4H-SiC (P63mc), Ti on Si's site next to a vacancy of C, 4H polytype, charge -1, spin 1/2, on the hexagonal site of C and the quasi-cubic site of Si, about Cs symmetry, nucleus: Ti with 3 C at 2.07 to 2.19 Å and 1 Si at 2.63 Å, part of the defect and with the most spin by r2SCAN on HSE06 geometries (remark: transition-metal guests' couplings missed their lab check; much of the isotropic part may be the PAW potential's error; the orbital term is left out, and may be large; in a test radical the isotropic part was over 25% off the all-electron value) → ⁴⁷Ti isotropic hyperfine coupling constant -7.27 MHz
rutile TiO2 (P42/mnm), F on O's site, charge 0, spin 1/2, about Cs symmetry, nucleus: Ti with 5 O at 1.98 to 2.04 Å and 1 F at 2.08 Å, with the most spin by r2SCAN on HSE06 geometries (remark: hardly checked against measurements for such a metal; much of the isotropic part may be the PAW potential's error; the orbital term is left out, and may be large; in a test radical the isotropic part was over 25% off the all-electron value) → ⁴⁷Ti isotropic hyperfine coupling constant 12.8 MHz
baddeleyite (O2Zr), Zr-site Ti (Ti_Zr), charge +2, spin 1, about C1 symmetry, nucleus: Ti with 7 O at 1.89 to 2.17 Å, part of the defect, 2.11 Å from the atom with the most spin by r2SCAN on HSE06 geometries (remark: transition-metal guests' couplings missed their lab check; a lower, rearranged state exists; much of the isotropic part may be the PAW potential's error; the orbital term is left out, and may be large; in a test radical the isotropic part was over 25% off the all-electron value) → ⁴⁷Ti isotropic hyperfine coupling constant 4.93 MHz
antiferrodistortive O3SrTi, Ti-site Cu (Cu_Ti), charge -2, spin 1/2, about C1 symmetry, nucleus: Ti with 6 O at 1.86 to 2.06 Å, 3.84 Å from the atom with the most spin, mean of 2 alike by HSE (remark: hardly checked against measurements for such a metal; some of the distortion may be the host's own) → ⁴⁷Ti isotropic hyperfine coupling constant -5.86 MHz, A_dip(⁴⁷Ti) (A∥ = A_iso + 2A_dip) -0.81 MHz
m-HfO2, Hf-site Ti next to an O monovacancy (Ti_Hf–V_O), charge -2, spin 1, on the O site with 4 Hf at a mean 2.20 Å, about C1 symmetry, nucleus: Ti with 6 O at 2.13 to 2.29 Å, part of the defect and with the most spin by DD-PBE0 on HSE06 geometries (remark: transition-metal guests' couplings missed their lab check; much of the isotropic part may be the PAW potential's error; the orbital term is left out, and may be large) → ⁴⁷Ti isotropic hyperfine coupling constant 30.4 MHz
beta-Si3N4 (P63/m), interstitial Ti, charge +1, spin 3/2, about S6 symmetry, nucleus: Ti with 6 N at 2.43 Å, part of the defect and with the most spin by PBEsol on HSE06 geometries (remark: transition-metal guests' couplings missed their lab check; much of the isotropic part may be the PAW potential's error; the orbital term is left out, and may be large) → ⁴⁷Ti isotropic hyperfine coupling constant -1.24 MHz